compound  system  method  remark  result
amorphous multicomponent oxide with In, Ga and Zn cations in a mole ratio of 1:1:4  Zn atom (bonded to 4 O; 3.23 Å from the defect) at an O vacancy holding one H (charge -1; as H on metal; the missing O was bonded to 1 In and 2 Zn; nearest metals Zn at 1.6 Å, Zn at 1.8 Å, In at 1.8 Å, In at 2.8 Å and Zn at 2.8 Å)  HSE06 on r2SCAN geometries  such values missed their lab check; a learned potential made the glass; metals trap two of the electrons, and in HSE06 such forms are almost never as stable as charge +1; the sign means little, as η is near 1  electric quadrupole interaction constant C_Q(⁶⁷Zn) -20.5 MHz
amorphous In-Zn oxide (In:Zn = 1:3)  Zn atom (bonded to 4 O; 3.19 Å from the defect) (the higher in coupling of 2 such) at interstitial H (charge -1; as a hydroxyl; nearest metals Zn at 2.4 Å, Zn at 2.7 Å, Zn at 2.7 Å, In at 2.8 Å and In at 2.9 Å)  HSE06 on r2SCAN geometries  such values missed their lab check; a learned potential made the glass; it may ionize in a larger cell; metals trap two of the electrons, and in HSE06 such forms are almost never as stable as charge +1; includes a lasting rearrangement of the glass  electric quadrupole interaction constant C_Q(⁶⁷Zn) 15.9 MHz
amorphous multicomponent oxide with In, Ga and Zn cations in a mole ratio of 2:1:3  Zn atom (bonded to 4 O; 3.16 Å from the defect) at an O vacancy (charge +2; the missing O was bonded to 2 In and 1 Zn; nearest metals Zn at 2.4 Å, Zn at 2.6 Å, In at 2.7 Å, In at 3.0 Å and In at 3.1 Å)  HSE06 on r2SCAN geometries  such values missed their lab check; a learned potential made the glass  electric quadrupole interaction constant C_Q(⁶⁷Zn) 19.7 MHz
amorphous In-Zn-O with In:Zn = 1:5  Zn atom (bonded to 4 O at 1.90 to 2.04 Å), quenched, defect-free, sample ID 6  r2SCAN with semicore states  such values missed their lab check; a learned potential made the glass  electric quadrupole interaction constant C_Q(⁶⁷Zn) 19.3 MHz
amorphous In-Zn-O with In:Zn = 1:2  Zn atom (bonded to 4 O; 3.79 Å from the defect) at interstitial H (charge -1; as H on metal; nearest metals Zn at 1.8 Å, In at 2.0 Å, Zn at 2.8 Å, Zn at 3.0 Å and In at 3.0 Å)  r2SCAN meta-GGA  such values missed their lab check; a learned potential made the glass; usually not the lowest form at this charge  electric quadrupole interaction constant C_Q(⁶⁷Zn) -12.6 MHz; quadrupole asymmetry parameter η 0.88
amorphous In-Ga-Zn oxide (In:Ga:Zn = 1:3:6)  Zn atom (bonded to 4 O; 2.60 Å from the defect) at an O vacancy holding one H (charge -1; as H on metal; the missing O was bonded to 1 In, 1 Ga and 2 Zn; nearest metals Zn at 1.6 Å, Zn at 1.8 Å, Ga at 2.2 Å, In at 2.3 Å and Zn at 2.6 Å)  HSE06 on r2SCAN geometries  such values missed their lab check; a learned potential made the glass; it may ionize in a larger cell; metals trap two of the electrons, and in HSE06 such forms are almost never as stable as charge +1  electric quadrupole interaction constant C_Q(⁶⁷Zn) 18.0 MHz
amorphous In-Zn-O with In:Zn = 2:1  Zn atom (bonded to 5 O; to 4 O without the defect; 2.52 Å from the defect) at interstitial H (charge +1; as a hydroxyl; nearest metals Zn at 2.4 Å, In at 2.5 Å, Zn at 2.5 Å, In at 2.9 Å and Zn at 3.1 Å)  r2SCAN meta-GGA  such values missed their lab check; a learned potential made the glass  electric quadrupole interaction constant C_Q(⁶⁷Zn) -26.1 MHz; quadrupole asymmetry parameter η 0.76
amorphous In-Ga-Zn oxide (In:Ga:Zn = 1:2:1)  Zn atom (bonded to 4 O; 3.97 Å from the defect) at an O vacancy (charge 0; the missing O was bonded to 2 Ga and 1 Zn; nearest metals Zn at 1.6 Å, Ga at 1.7 Å, Ga at 2.3 Å, Ga at 2.8 Å and Zn at 3.7 Å)  HSE06 on r2SCAN geometries  such values missed their lab check; a learned potential made the glass  electric quadrupole interaction constant C_Q(⁶⁷Zn) 19.7 MHz
amorphous Ga-Zn-O with Ga:Zn = 1:2  Zn atom (bonded to 4 O; 2.66 Å from the defect) at interstitial H (charge -1; as a hydroxyl; nearest metals Ga at 2.5 Å, Zn at 2.6 Å, Zn at 2.7 Å, Zn at 2.8 Å and Ga at 2.8 Å)  r2SCAN meta-GGA  such values missed their lab check; a learned potential made the glass; metals trap two of the electrons, and in HSE06 such forms are almost never as stable as charge +1  electric quadrupole interaction constant C_Q(⁶⁷Zn) 15.7 MHz; quadrupole asymmetry parameter η 0.29
amorphous multicomponent oxide with In, Ga and Zn cations in a mole ratio of 3:1:1  Zn atom (bonded to 3 O; to 4 O without the defect; 3.63 Å from the defect) at interstitial H (charge -1; as a hydroxyl; nearest metals Ga at 2.6 Å, Ga at 2.7 Å, In at 2.7 Å, In at 2.8 Å and In at 3.2 Å)  r2SCAN meta-GGA  such values missed their lab check; a learned potential made the glass; metals trap two of the electrons, and in HSE06 such forms are almost never as stable as charge +1  electric quadrupole interaction constant C_Q(⁶⁷Zn) 31.2 MHz; quadrupole asymmetry parameter η 0.36
amorphous multicomponent oxide with In, Ga and Zn cations in a mole ratio of 1:1:2  Zn atom (bonded to 4 O; 2.72 Å from the defect) at interstitial H (charge +1; as a hydroxyl; nearest metals Ga at 2.5 Å, In at 2.7 Å, Zn at 2.7 Å, Zn at 2.7 Å and Zn at 2.9 Å)  LAK on r2SCAN geometries  such values missed their lab check; a learned potential made the glass  electric quadrupole interaction constant C_Q(⁶⁷Zn) 10.6 MHz
amorphous Ga-Zn-O with Ga:Zn = 1:5  Zn atom (bonded to 4 O at 1.96 to 2.06 Å) (the 2nd highest in coupling of 3 such), quenched, defect-free, sample ID 4  r2SCAN with semicore states  such values missed their lab check; a learned potential made the glass  electric quadrupole interaction constant C_Q(⁶⁷Zn) 21.3 MHz
amorphous In-Ga-Zn oxide (In:Ga:Zn = 1:4:1)  Zn atom (bonded to 4 O; 3.28 Å from the defect) at interstitial H (charge -1; as H on metal; nearest metals In at 1.8 Å, Ga at 2.2 Å, Ga at 2.5 Å, Ga at 2.7 Å and In at 2.8 Å)  r2SCAN meta-GGA  such values missed their lab check; a learned potential made the glass; usually not the lowest form at this charge; includes a lasting rearrangement of the glass  electric quadrupole interaction constant C_Q(⁶⁷Zn) -18.2 MHz; quadrupole asymmetry parameter η 0.39
amorphous multicomponent oxide with In, Ga and Zn cations in a mole ratio of 5:1:3  Zn atom (bonded to 5 O at 2.00 to 2.48 Å), quenched, defect-free, sample ID 6  r2SCAN with semicore states  such values missed their lab check; a learned potential made the glass  electric quadrupole interaction constant C_Q(⁶⁷Zn) 10.6 MHz
amorphous multicomponent oxide with In, Ga and Zn cations in a mole ratio of 3:1:2  Zn atom (bonded to 4 O; 3.59 Å from the defect) at an O vacancy with one H 4.4 Å away (charge -1; as H on metal; the missing O was bonded to 3 In; the metals nearest to the vacant site are In at 1.5 Å, In at 2.2 Å, Ga at 2.5 Å, In at 2.7 Å and In at 3.5 Å)  LAK on r2SCAN geometries  such values missed their lab check; a learned potential made the glass; it may ionize in a larger cell; metals trap two of the electrons, and in HSE06 such forms are almost never as stable as charge +1; includes a lasting rearrangement of the glass  electric quadrupole interaction constant C_Q(⁶⁷Zn) 15.3 MHz
amorphous In-Zn oxide (In:Zn = 5:1)  Zn atom (bonded to 4 O at 1.89 to 2.09 Å), defect-free, quenched sample 7  LAK on r2SCAN geometries  such values missed their lab check; a learned potential made the glass  electric quadrupole interaction constant C_Q(⁶⁷Zn) 25.4 MHz
amorphous Ga-Zn-O with Ga:Zn = 5:1  Zn atom (bonded to 4 O; 2.76 Å from the defect) at interstitial H (charge -1; as H on metal; nearest metals Ga at 1.6 Å, Zn at 2.2 Å, Zn at 2.8 Å, Ga at 2.9 Å and Ga at 3.0 Å)  HSE06 on r2SCAN geometries  such values missed their lab check; a learned potential made the glass; usually not the lowest form at this charge  electric quadrupole interaction constant C_Q(⁶⁷Zn) 21.3 MHz
amorphous multicomponent oxide with In, Ga and Zn cations in a mole ratio of 3:2:1  Zn atom (bonded to 3 O; to 4 O without the defect; 2.63 Å from the defect) at an O vacancy (charge +2; the missing O was bonded to 1 Ga and 3 Zn; nearest metals Zn at 2.4 Å, Zn at 2.5 Å, Zn at 2.6 Å, Ga at 2.7 Å and In at 3.1 Å)  r2SCAN meta-GGA  such values missed their lab check; a learned potential made the glass  electric quadrupole interaction constant C_Q(⁶⁷Zn) 58.1 MHz; quadrupole asymmetry parameter η 0.21
amorphous In-Zn-O with In:Zn = 1:1  Zn atom (bonded to 4 O; 2.87 Å from the defect) at an O vacancy with one H 4.6 Å away (charge -1; as H on metal; the missing O was bonded to 3 In and 1 Zn; the metals nearest to the vacant site are In at 1.7 Å, In at 2.3 Å, In at 2.5 Å, In at 2.5 Å and Zn at 3.5 Å)  HSE06 on r2SCAN geometries  such values missed their lab check; a learned potential made the glass; it may ionize in a larger cell; metals trap two of the electrons, and in HSE06 such forms are almost never as stable as charge +1  electric quadrupole interaction constant C_Q(⁶⁷Zn) 29.4 MHz
amorphous multicomponent oxide with In, Ga and Zn cations in a mole ratio of 1:3:2  Zn atom (bonded to 5 O; 3.60 Å from the defect) at an O vacancy with one H 3.9 Å away (charge -1; as H on metal; the missing O was bonded to 2 Ga and 1 Zn; the metals nearest to the vacant site are Zn at 1.2 Å, Ga at 1.8 Å, Ga at 2.2 Å, Zn at 3.1 Å and Zn at 3.6 Å)  LAK on r2SCAN geometries  such values missed their lab check; a learned potential made the glass; metals trap two of the electrons, and in HSE06 such forms are almost never as stable as charge +1; includes a lasting rearrangement of the glass; the sign means little, as η is near 1  electric quadrupole interaction constant C_Q(⁶⁷Zn) -14.0 MHz
amorphous multicomponent oxide with In, Ga and Zn cations in a mole ratio of 5:1:6  Zn atom (bonded to 4 O; 3.87 Å from the defect) at an O vacancy (charge 0; the missing O was bonded to 1 In and 3 Zn; nearest metals In at 1.8 Å, Zn at 1.9 Å, Zn at 2.1 Å, Zn at 2.7 Å and Zn at 3.7 Å)  LAK on r2SCAN geometries  such values missed their lab check; a learned potential made the glass  electric quadrupole interaction constant C_Q(⁶⁷Zn) 20.2 MHz
amorphous Ga-Zn-O with Ga:Zn = 2:1  Zn atom (bonded to 4 O; 3.94 Å from the defect) at an O vacancy (charge 0; the missing O was bonded to 2 Ga and 1 Zn; nearest metals Zn at 1.6 Å, Ga at 1.7 Å, Ga at 2.4 Å, Ga at 3.1 Å and Ga at 3.2 Å)  r2SCAN meta-GGA  such values missed their lab check; a learned potential made the glass  electric quadrupole interaction constant C_Q(⁶⁷Zn) 49.4 MHz; quadrupole asymmetry parameter η 0.43
amorphous In-Ga-Zn oxide (In:Ga:Zn = 2:3:1)  Zn atom (bonded to 3 O; to 4 O without the defect; 2.92 Å from the defect) at an O vacancy (charge 0; the missing O was bonded to 2 Ga and 1 Zn; nearest metals Ga at 0.9 Å, Ga at 2.0 Å, Zn at 2.2 Å, Zn at 2.9 Å and Ga at 3.2 Å)  HSE06 on r2SCAN geometries  such values missed their lab check; a learned potential made the glass; includes a lasting rearrangement of the glass  electric quadrupole interaction constant C_Q(⁶⁷Zn) 47.2 MHz
amorphous Ga-Zn-O with Ga:Zn = 1:1  Zn atom (bonded to 5 O at 1.98 to 2.23 Å), quenched, defect-free, sample ID 3  LAK on r2SCAN geometries  such values missed their lab check; a learned potential made the glass; the sign means little, as η is near 1  electric quadrupole interaction constant C_Q(⁶⁷Zn) -9.7 MHz
amorphous InGaZnO4  Zn atom (bonded to 4 O; 3.77 Å from the defect) at an O vacancy with one H 2.7 Å away (charge -1; as H on metal; the missing O was bonded to 1 In and 2 Zn; the metals nearest to the vacant site are Zn at 1.2 Å, Zn at 1.8 Å, In at 2.3 Å, Ga at 2.9 Å and Ga at 2.9 Å)  HSE06 on r2SCAN geometries  such values missed their lab check; a learned potential made the glass; metals trap two of the electrons, and in HSE06 such forms are almost never as stable as charge +1; the sign means little, as η is near 1  electric quadrupole interaction constant C_Q(⁶⁷Zn) -25.7 MHz